rhombohedral SrRbCsSe2O8 in R3m
functional: MACE-MPA-0 (machine-learned potential)
remark: doubtful: the cell and its end members may not have kept one structure
energy of mixing from Rb2SrSe2O8 and Cs2SrSe2O8 in the R-3m structure: 3.185 meV/atom